First-principles data

β-Si3N4(0001) with 6.0 Si-H and 6.0 NH per nm², reaction Si-H* + Hf(NMe2)4 → Si-NMe2* + HfH(NMe2)3 (Hf(NMe2)4 = tetrakis(dimethylamido)hafnium), 1.50 nm² cell; r2SCAN+rVV10; QTAIM charge of the reacting Si atom at the transition state: 3.12 e; QTAIM charge of the reacting H atom at the transition state: -0.58 e; QTAIM charge of the reacting Hf atom at the transition state: 2.38 e; QTAIM charge of the reacting N atom at the transition state: -1.43 e
methylated amorphous SiO2 (a model of SiOCH), with 2.8 Si-CH3 and 1.4 OH per nm², reaction C4H7O2* + H2 → nPrCOOH + H* at a full inhibitor layer of butanoic acid (bound by nPrCOOH + OH* → C4H7O2* + H2O; 0.7 per nm²), 1.45 nm² cell; r2SCAN+rVV10 (remark: one patch of a glass that a learned potential made; the slab may have a lower form); QTAIM charge of the reacting Si atom at the transition state: 3.31 e